DFT results

Compound, Symmetry, Case, Method, Remark, Work function Φ [eV]
monoclinic ZrSnS4, P2/m, "nanosheet, 2 layers thick", DFT (LDA), doubtful, 6.72
monoclinic TaW2Mo(001), C2/c, 6.8 Å thin film, r2SCAN+rVV10, -, 4.84
CoFe, -, "slab model of the (110) surface, thickness t ≈ 10 Å", DFT-r2SCAN, -, 4.99
tetragonal LiCoAs(001), P4/nmm, 18.2 Å thin film, DFT-PBEsol, -, 3.00
cubic Li2PdAl(110), F-43m, 6.5 Å thin film, DFT-PBEsol, -, 3.73
B27 TiSi(010), -, 9.1 Å thin film, DFT-PBE, -, 3.91
tetragonal Hf4CN2(100), I-4m2, 6.8 Å thin film, DFT-PBEsol, -, 3.04
tetragonal GaAl2(001), I4/mmm, 5.9 Å thin film, DFT-PBE, -, 4.32
IrCoAl2, -, "(110) film, about 8 Å thick, with Ni for the outermost Al", DFT-PBEsol, -, 5.15
hexagonal LaHg2(11-20), P6/mmm, 7.5 Å thin film, r2SCAN+D4, -, 3.79
rammelsbergite (NiAs2), Pnnm, "(010) surface, 11.5 Å film", DFT (LDA), -, 5.08
TiTaO4, Cmmm, "(010) surface, 6.7 Å film", DFT-PBEsol, -, 4.02